We ran r2SCAN on the (111) surface of CaF2 (Fm-3m) (15.7 Å film) and found that its CBM depth below vacuum is 0.9 eV.
When the Be₃HgS₂Se₂(11-20) surface (R3m) (d_slab = 3.6 Å) is calculated with PBEsol, the CBM depth below vacuum is 3.6 eV.
We ran PBE on the PbCdTe₂(11-20) surface (R-3m) (d_slab = 8.8 Å) and found that its valence band maximum below the vacuum level is 4.7 eV.
We ran r2SCAN on aluminum incorporated on the mercury sublattice (Al_Hg) in stannite Cu₂HgGeS₄ (I-42m) (doped at 1 in 4, biaxially strained by +1.5% in the (001) plane) and found that its theoretical energy of the lowest unoccupied state relative to the highest occupied state is 0.000 eV.